bare Pt(111), one impact of a neutral 14.3 eV Xe atom, incident at 45° from the normal, on a line that passes 1.63 Å from Pt at the top and 1.95 Å from Pt at the top, slab at 0 K; r2SCAN molecular dynamics (remark: one trajectory, not a mean); greatest depth of the Xe (below the host's highest atom, negative above it) -1.50 Å; closest approach of the projectile to any Pt atom 2.13 Å; greatest recoil energy of any of the slab's Pt atoms 2.40 eV